DFT results

reduced-density amorphous InGaZnO4 (ρ = 5.24 g cm⁻³), Ga atom (neighbours O at 1.81, 1.83 and 1.83 Å; H at 1.64 Å; nearest metal Zn at 2.68 Å; 1.64 Å from the defect) at an O vacancy holding one H (charge +1; as H on metal; the missing O was bonded to 2 Ga and 1 Zn; nearest metals Ga at 1.8 Å, Ga at 1.9 Å, Zn at 2.6 Å, Zn at 3.0 Å and Zn at 3.2 Å) by r2SCAN (remark: such values missed their lab check; a learned potential made the glass; the sign means little, as η is near 1) → ⁷¹Ga quadrupole coupling C_Q (eQV_zz/h) -4.9 MHz, EFG tensor asymmetry 0.96